Crystal  Space group  Functional  Remark  Formation energy referenced to the Fm-3m phases of LiCl and LiF [meV/atom]
Li2ClF  P4/mmm  LDA  doubtful: the cell and its end members may not have kept one structure  195.6
Li4ClF3  No. 221  GGA-PBEsol  doubtful: the cell and its end members may not have kept one structure  163.1